Task: estimate the BEEF-vdW result for a neutral Ni vacancy (next to 8 Fe and 4 Ni) in Mn2Fe5Ni3 in P2/m (40-atom cell).
Answer: density of states within about 0.4 eV of the Fermi level 1.149 states/eV per atom, spin polarisation near the Fermi level -30.80 %, net spin moment of the cell 84.94 μB and largest spin moment on one atom 3.043 μB

Task: estimate the PBEsol result for neutral Ag_Au (8-fold site) in Sr3Au9Ag2 in C2/m (periodic cell with 28 atoms).
Answer: density of states within about 0.4 eV of the Fermi level 0.293 states/eV per atom

Q: What does r2SCAN give for neutral V_O (2-fold site) in Sr3Cr2O8 in R-3m (periodic cell with 26 atoms)?
A: The density of states within about 0.4 eV of the Fermi level is 0.382 states/eV per atom, the spin polarisation near the Fermi level is 99.94 % and the net spin moment of the cell is 6 μB.

Q: What does PBEsol give for Sr2Ga3Al in P-6m2?
A: The density of states within about 0.4 eV of the Fermi level is 0.501 states/eV per atom.